RuSi in Pnma, no. 62 / PBEsol+DMFT / maximum PM-phase persistent d-shell moment 0.102 Bohr magnetons / largest unscreened (instantaneous) d-shell local moment 1.436 Bohr magnetons / quasiparticle mass enhancement factor m*/m_b 1.144
LaAu5 in P6/mmm / DFT-LDA / D(E) averaged from about 0.2 eV below to about 0.2 eV above E_F 0.522 states/eV per atom
TiWZn₄ in F-43m, no. 216 / MACE-MPA-0 (machine-learned potential) / polycrystalline shear modulus in the Voigt-Reuss-Hill approximation 78.52 GPa / E_Hill 205.3 GPa / stiffness matrix element C11 300.2 GPa / stiffness matrix element C12 116.0 GPa / stiffness matrix element C44 70.56 GPa / Voigt-Reuss-Hill Poisson ratio ν_VRH 0.307
MgSbAs in I2₁2₁2₁, no. 24 / HSE12s / hole conductivity effective mass (directional harmonic mean) 0.304 m_0 / polycrystalline shear modulus in the Voigt-Reuss-Hill approximation 18.43 GPa / E_Hill 47.04 GPa / ω_max(Γ) of the simulation cell 273.0 1/cm / energy of mixing ΔE_mix (reference states: MgAs₂ and MgSb₂, both in space group I4122) 2.072 meV/atom / Voigt-Reuss-Hill Poisson ratio ν_VRH 0.276
V₃O₄ in I4/mmm, no. 139, keeping the Ti₃O₄ lattice / r2SCAN meta-GGA (remark: doubtful: the cells may be in different spin or electronic states, so their differences needn't come from the stated change) / mean nearest-neighbor separation 2.009 Å / ⟨d⟩ from the V site to its 6 NNs 2.047 Å
SrMg₄S₂O₃ in Cm, no. 8 / r2SCAN meta-GGA / average electron effective mass 0.34 m_0
B2NP in Pmc21, +3.6% biaxial strain in the (001) plane / r2SCAN meta-GGA / ΔE vs. the undeformed cell 40.44 meV/atom / half-trace of the in-plane stress tensor (compression negative) 19.51 GPa
Sc₄Cu₃Ag in Im-3m, no. 229 / PET-OMAD-S (machine-learned potential) / cell volume per atom 17.3 A^3/atom
Ti₅MoCN₅ in P3m1, no. 156 / SevenNet-0 (machine-learned potential) / stiffness matrix element C44 145.0 GPa / Voigt-Reuss-Hill Poisson ratio ν_VRH 0.323 / v_L (polycrystal) 8.518 km s⁻¹ / transverse sound velocity v_t of the polycrystalline aggregate 4.356 km s⁻¹ / elastic-constant Debye temperature T_D 679.0 K
Y₃O₄I in P4/mmm, no. 123 / GGA-PBEsol / bulk modulus B_0 68 GPa
AgPN₂ in I-42d, no. 122, external pressure of 12 GPa / r2SCAN meta-GGA / minimum optical phonon frequency ω_min at the Γ point (imaginary modes negative) 105.1 1/cm / mean high-frequency relative permittivity 5.490 / direction-averaged n(0) 2.343 / birefringence Δn (n_e − n_o) -0.062
Al₄NAs₃ in Amm2, no. 38 / r2SCAN meta-GGA / a 3.783 Å / b 7.604 Å / c-axis length 10.66 Å / volumetric mass density 3.754 g/cm^3 / mean nearest-neighbor separation 2.189 Å / shortest N–neighbor distance in the first coordination shell 1.972 Å